Q: What does PBEsol give for a (101) slab of tetragonal Sn4AgPd [P4/mmm] (thickness t = 7.6 Å) (remark: doubtful)?
A: The density of states within about 0.2 eV of the Fermi level is 0.379 states/eV per atom.

Task: estimate the HSE12 result for the (010) surface of Sr2UCu2S5 [C2/m] (7.8 Å film).
Answer: largest spin moment on one atom 2.434 μB